Calculated properties

Formula, Symmetry, Case, Method, Remark, Result
Zr3IrRhAuZn3, No. 143, -, LDA, -, density of states within about 0.4 eV of the Fermi energy 0.603 states/eV per atom
CdSb2, P-3m1, "P substituting for Sb, 1 in 18", BEEF-vdW, -, density of states within about 0.4 eV of the Fermi energy 0.441 states/eV per atom
hexagonal Sb2Te, P-3m1, "Se substituting for Te (3-fold site), 8.33% Se", HSE06+D3(BJ), doubtful, density of states within about 0.4 eV of the Fermi energy 0.136 states/eV per atom
Ti6CoIn2, No. 189, "Sn_In defect, 1 in every 6 substituted", SOGGA11, -, density of states within about 0.4 eV of the Fermi energy 1.339 states/eV per atom
Si7C4Ge3, P1, "neutral Li interstitial, 28-atom cell", vdW-DF-cx, -, density of states within about 0.4 eV of the Fermi energy 0.129 states/eV per atom
Ca3YAl8, P3m1, "neutral Ca vacancy (next to 12 Al, 3 Ca and 1 Y), 36-atom cell", r2SCAN-L, -, density of states within about 0.4 eV of the Fermi energy 0.515 states/eV per atom
ZrTi5N, Cm, -, PBEsol, -, density of states within about 0.4 eV of the Fermi energy 1.035 states/eV per atom; Zr6N–Ti6N mixing energy (P-31m endmembers as reference) 26.12 meV/atom
Hf5TiC3N3, No. 156, -, HSE06, -, density of states within about 0.4 eV of the Fermi energy 0.205 states/eV per atom